DFT results

In₅Ga₂As₂Sb₅ in R3m, neutral V_Sb defect (site 3 of 5), calculated in a cell of 42 atoms by DFT-PBEsol (remark: doubtful: it relaxed to a cell whose proportions differ from the given one's by over 8%) => DOS near EF (about ±0.4 eV) 0.125 states/eV per atom
CoNi2Cu5 in Pm by hybrid DFT (HSE06) => DOS near EF (about ±0.4 eV) 0.260 states/eV per atom, spin polarization near the Fermi level -18.21 %, maximum local spin moment 2.186 μB
CuSn₂SeS₃ in R3̄m, neutral Sn_S defect, calculated in a cell of 28 atoms by mBEEF => DOS near EF (about ±0.4 eV) 0.266 states/eV per atom
Pd₇Cu₃ in C2/m, neutral Hᵢ defect, calculated in a cell of 30 atoms by SOGGA => DOS near EF (about ±0.4 eV) 1.032 states/eV per atom
Nb₂Rh₉Zn in P4/mmm, Ti_Nb defect, 25% Ti-doped by optB88-vdW => DOS near EF (about ±0.4 eV) 0.877 states/eV per atom
CaSb₃ in C2/m, neutral Sbᵢ defect, calculated in a cell of 32 atoms by rMS-RPBEl => DOS near EF (about ±0.4 eV) 0.297 states/eV per atom
CoPtZn2 in Fm-3m by DFT (r2SCAN) (remark: doubtful) => DOS near EF (about ±0.4 eV) 0.517 states/eV per atom
beta-MoB₂, W_Mo defect, 1 in every 8 substituted by optB88-vdW => DOS near EF (about ±0.4 eV) 0.299 states/eV per atom
W2MoVS8 in Imm2 by optB88-vdW (remark: doubtful) => DOS near EF (about ±0.4 eV) 0.288 states/eV per atom
AuCu₃ in P6₃/mmc, Ag_Cu defect, 1 in every 18 substituted by N12 => DOS near EF (about ±0.4 eV) 0.303 states/eV per atom
VNi₆In in P4/mmm, neutral Vac_In defect, calculated in a cell of 32 atoms by r2SCAN+rVV10 => DOS near EF (about ±0.4 eV) 0.860 states/eV per atom
MnCoB2 in Pmc21, neutral Mn-on-Co antisite, 32-atom cell by hybrid DFT (HSE06) => DOS near EF (about ±0.4 eV) 0.206 states/eV per atom, spin polarization near the Fermi level 3.09 %, total magnetization of the cell 35.46 μB, maximum local spin moment 3.139 μB
Zr5NbAu2 in P-4m2 by optB88-vdW => DOS near EF (about ±0.4 eV) 0.955 states/eV per atom
BaCu3O4 in Cmmm by DFT (r2SCAN) (remark: doubtful) => DOS near EF (about ±0.4 eV) 0.368 states/eV per atom, spin polarization near the Fermi level -1.03 %
Au₃Sn₂Sb₂ in C2/m by DFT (r2SCAN) => DOS near EF (about ±0.4 eV) 0.403 states/eV per atom
Sr₂Ag₃GaAl₄ in P4̄m2, neutral V_Ag defect (4-fold site), calculated in a cell of 30 atoms by DFT (r2SCAN) => DOS near EF (about ±0.4 eV) 0.430 states/eV per atom
Nb₇Mo₅ in Cmmm by hybrid DFT (HSE06) => DOS near EF (about ±0.4 eV) 0.695 states/eV per atom
Nb₂Mo₄IrAl in Pm, neutral V_Nb defect (site 1 of 2), calculated in a cell of 32 atoms by DFT (r2SCAN) => DOS near EF (about ±0.4 eV) 0.878 states/eV per atom
MgV2O4 in I41/amd, W substituting for V, 1 in 8 by hybrid DFT (HSE06) => DOS near EF (about ±0.4 eV) 0.004 states/eV per atom, total magnetization of the cell 3 μB, maximum local spin moment 2.229 μB
MnFeCo3Ni3 in Pmmm, Cr substituting for Mn, 1 in 4 by DFT-PBEsol (remark: doubtful) => DOS near EF (about ±0.4 eV) 1.163 states/eV per atom, spin polarization near the Fermi level -7.42 %, total magnetization of the cell 37.39 μB, maximum local spin moment 2.744 μB
ScHfPd6 in P4/mmm, Ni substituting for Pd (next to 4 Hf and 8 Pd), 1 in 24 by DFT (r2SCAN) (remark: doubtful: the average over energy may be far from the value at the Fermi level itself, and can even change the other way) => DOS near EF (about ±0.4 eV) 0.347 states/eV per atom
SrPdRhGe₂ in P4/nmm, neutral Ge_Pd defect, calculated in a cell of 30 atoms by hybrid DFT (HSE06) => DOS near EF (about ±0.4 eV) 0.285 states/eV per atom
Ag₈P in I4/mmm by MS1 => DOS near EF (about ±0.4 eV) 0.290 states/eV per atom
WMo₅Ir₄Pt₂ in Pmm2 by r2SCAN+SOC => DOS near EF (about ±0.4 eV) 0.624 states/eV per atom
Mn3Al4 in I4/mmm by DFT-PBEsol => DOS near EF (about ±0.4 eV) 0.672 states/eV per atom, spin polarization near the Fermi level -34.59 %, maximum local spin moment 0.942 μB
YAuGa₆ in P4/mmm, Li_Au defect, 1 in every 4 substituted by DFT-PBEsol => DOS near EF (about ±0.4 eV) 0.259 states/eV per atom
ScPdZn₄ in F4̄3m, neutral V_Sc defect, calculated in a cell of 24 atoms by HSE12s (remark: doubtful) => DOS near EF (about ±0.4 eV) 0.333 states/eV per atom
Bi₃Se₄ in R3̄m by HSE06+D3(BJ) => DOS near EF (about ±0.4 eV) 0.306 states/eV per atom
Nb₈Fe₂PdSb₄ in C2, Ti_Nb defect, 1 in every 16 substituted by DFT-PBEsol => DOS near EF (about ±0.4 eV) 0.792 states/eV per atom
Mn3CuSn2S8 in R3m, neutral Mn-on-Sn antisite (6-fold site), 28-atom cell by DFT-PBEsol => DOS near EF (about ±0.4 eV) 0.543 states/eV per atom, spin polarization near the Fermi level -14.74 %, total magnetization of the cell 8.898 μB, maximum local spin moment 1.829 μB
Zr₃NiCu₂Al₃ in P31m, Fe_Cu defect, 1 in every 6 substituted by DFT-PBEsol => DOS near EF (about ±0.4 eV) 0.622 states/eV per atom
HfZrNb2N4 in P3m1, neutral Hf vacancy, 32-atom cell by DFT (r2SCAN) => DOS near EF (about ±0.4 eV) 0.303 states/eV per atom